Calculated properties

formula & symmetry & theory & computed band-gap energy [eV] \\
\hline
In$_{2}$TeS$_{2}$ & I4$_{1}$md, tetragonal & GW (G₀W₀@r2SCAN) & 2.99 \\
MoNi$_{2}$Zn & P4/mmm, tetragonal & DFT (r2SCAN) & 0.00 \\
CsCrNpS$_{4}$ & P$\bar{1}$, triclinic & r2SCAN+rVV10 & 0.34 \\
BaGe$_{2}$F$_{6}$ & C2/c, monoclinic & hybrid DFT (HSE06) & 5.36 \\